Within rev-vdW-DF2, SiH3CH3 adsorbed on Si-terminated tetragonal MoSi2(112) precovered with 9.7 CO per nm² (1.24 nm² cell) (remark: this method missed its lab check on clean surfaces; the surface itself rearranges; the layer rearranges into a lower form than its reference; an adsorbed state may be short-lived; the layer has a lower arrangement that the search missed; may include a further rebuilding of the surface) is found to have an energy of adsorption (negative = exothermic) of -0.49 eV and an E_ads − E_ads(clean surface), positive if weaker of -0.18 eV. Within RPBE-D3//r2SCAN+rVV10, HBr adsorbed on F-terminated Si(111), with one F on each top Si atom (molecular adsorbate, areal density 0.87 nm⁻²) (remark: not checked against measurements; an idealized termination) is found to have an adsorption energy, defined as E(adsorbate/surface) − E(surface) − E(free adsorbate) of -0.10 eV.